r2SCAN+rVV10 predicts that rubidium rhenium chloride (RbReCl₄) (space group Cmcm, no. 63) has a theoretical density of 4.45 g/cm3, a signed distance to the hull of all other phases (positive above) of 46 meV atom⁻¹ and an E_coh of 3.76 eV atom⁻¹.
r2SCAN+rVV10 predicts that LiCaN (space group Pnma) has a heat of formation of -0.77 eV atom⁻¹.
r2SCAN gives uranium titanium phosphide (UTi₆P) (space group Pm3̄, no. 200) a magnetization M of 0.00 μB per atom.
r2SCAN predicts that potassium ruthenium iridium oxide (KRuIrO₆) (space group P312, no. 149) has a magnetization M of 0.00 μB per atom.
r2SCAN gives cesium lithium iron sulfide (CsLiFeS₂) (space group C2/m, no. 12) a computed energy gap of 0.43 eV.
PBE predicts that LaIr2Si2 (space group I4/mmm) has a theoretical density of 10.82 g/cm3, an E_coh of 6.64 eV atom⁻¹ and a DOS at the Fermi level of 0.40 per eV per atom.
r2SCAN+rVV10 gives Br1 Cl1 Pd1 (space group C2, no. 5) a theoretical density of 4.91 g/cm3, a signed distance to the hull of all other phases (positive above) of 28 meV atom⁻¹ and an E_coh of 2.94 eV atom⁻¹.
r2SCAN gives potassium hafnium iodide (K₂HfI₆) (space group I4/m, no. 87) an ion-clamped dielectric constant (r²SCAN) of 4.09.
r2SCAN+rVV10 gives cobalt iron chloride (Co₂Fe₃Cl₁₄) (space group P1, no. 1) a volume per atom of 22.5 Å^3/atom.
r2SCAN+rVV10 predicts that potassium gold oxide (KAuO₂) (space group Pmmm, no. 47) has a bulk modulus B of 63 GPa.
r2SCAN+rVV10 predicts that Cl1 I1 Pd1 (space group Pca2₁, no. 29) has a theoretical density of 5.57 g/cm3, a signed distance to the hull of all other phases (positive above) of 28 meV atom⁻¹ and an E_coh of 2.87 eV atom⁻¹.
r2SCANh gives Cd1 Ge1 K2 O4 (space group I4̄, no. 82) a computed direct band gap of 3.89 eV, a theoretical density of 4.12 g/cm3 and a signed distance to the hull of all other phases (positive above) of -1 meV atom⁻¹.